Computed values

With DFT-r2SCAN, we obtain for BaAl2Se2Te2 in Cccm (-2% uniaxial strain along [100]) (remark: without LO-TO splitting) a top zone-centre optical mode of 409 cm-1.

Calculations on orthorhombic CdPbGeO₄ in Pmc2₁ with DFT-HSE06 (remark: without LO-TO splitting) yield a top zone-centre optical mode of 585 cm-1.

With DFT-r2SCAN, we obtain for La3As2Se in Immm (on the lattice of La3As2S) (remark: without LO-TO splitting) a top zone-centre optical mode of 177 cm-1.

Calculations on rhombohedral CsLi₂ScBr₆ in R3̄ with r²SCAN+D3(BJ) (remark: without LO-TO splitting) yield a top zone-centre optical mode of 318 cm-1.

With DFT-r2SCAN, we obtain for CaMg5As4 in P-3m1 (remark: without LO-TO splitting) a top zone-centre optical mode of 289 cm-1.

Calculations on tetragonal TiSi₃C₄ in P4̄m2 with DFT-PBEsol (remark: without LO-TO splitting) yield a top zone-centre optical mode of 854 cm-1.

Calculations on cubic CaFeO₃ (in the SrFeO₃ lattice) with MACE-MPA-0 (machine-learned potential) (remark: without LO-TO splitting) yield a top zone-centre optical mode of 462 cm-1.

Calculations on BaSrTe2 in R-3m (+3% uniaxial strain along [11-20]) with DFT-PBEsol (remark: without LO-TO splitting) yield a top zone-centre optical mode of 131 cm-1.

Calculations on YCu5As in P4/mmm with MACE-MPA-0 (machine-learned potential) (remark: without LO-TO splitting) yield a top zone-centre optical mode of 195 cm-1.

With PET-MAD-S 1.6 (machine-learned potential), we obtain for GaAlB2P4 in Amm2 (remark: without LO-TO splitting) a top zone-centre optical mode of 687 cm-1.

With SevenNet-0 (machine-learned potential), we obtain for Mn5Cu in Cmmm (remark: doubtful: it relaxed to a cell whose proportions differ from the given one's by over 8%; without LO-TO splitting) a top zone-centre optical mode of 300 cm-1.

Calculations on trigonal Be₂CdZnTe₄ in P3m1 with DFT-r2SCAN (remark: without LO-TO splitting) yield a top zone-centre optical mode of 478 cm-1.

With r²SCAN+D3(BJ)-ATM, we obtain for trigonal SrPtSO₆ in P312 (remark: without LO-TO splitting) a top zone-centre optical mode of 755 cm-1.

With DFT-r2SCAN, we obtain for rhombohedral YTiN₂ in R3̄m (remark: without LO-TO splitting) a top zone-centre optical mode of 594 cm-1.

With r²SCAN+D3(BJ), we obtain for monoclinic InGaSe₂I₂ in Cm (remark: without LO-TO splitting) a top zone-centre optical mode of 262 cm-1.

With r²SCAN+D3(BJ)-ATM, we obtain for trigonal KLiZrF₆ in P312 (remark: without LO-TO splitting) a top zone-centre optical mode of 579 cm-1.